Simulation summary

When the reaction cyclo[CH2CH2CH2CH2CHCH]* → cyclo[CH2CH2CH2CHCHCH]* + H* on Mo(110) is calculated with harmonic transition-state theory on r2SCAN+rVV10//rev-vdW-DF2 (remark: the same calculation in rev-vdW-DF2 missed its lab check on barriers), the log10 of the forward rate constant in s⁻¹ at 200 °C is 11.6, the log10 of the forward rate constant in s⁻¹ at 300 °C is 11.8, the log10 of the forward rate constant in s⁻¹ at 400 °C is 12.0, the common logarithm of the rate constant of the back reaction in s⁻¹ per site, at 300 °C and unit coverages is 5.4 and the log10 of the reaction probability per incident gas molecule at 300 °C is 0.0.
We ran rev-vdW-DF2//r2SCAN+rVV10 on the reaction Mg(NMe2)* + F* + HNMe2(g) → Mg(NMe2)2* + HF(g) at a top Mg atom (originally bonded to 5 F) on MgF2 (110) surface (surface unit cell of 1.58 nm²) (remark: not checked against measurements; a state may be metastable) and found that its reaction energy for uptake of the ligand is 2.66 eV.